{"compound": "CrH5Na2", "space_group": "Pnma, No. 62", "method": "r²SCAN", "volume [Å³ per atom]": 10.6}
{"compound": "CoFe5", "space_group": "P-3m1, No. 164", "method": "r²SCAN", "volume [Å³ per atom]": 11.5}